formula	space group	method	median optical transition energy [eV]	energy difference ΔE with respect to the C2/m phase [meV per atom]
CoCl3	P-31m	r2SCAN+rVV10	4.075	5.27